| formula | system | functional | remark | E_seg (best site, relative to the matching site in bulk NiAl, negative if bound) [eV] |
|---|---|---|---|---|
| Sn substituting for Al at the Σ5 (310)[001] symmetric tilt grain boundary in CsCl-type NiAl | 1.29 solute atoms per nm² | DFT (r2SCAN) | not checked against measurements | -0.89 |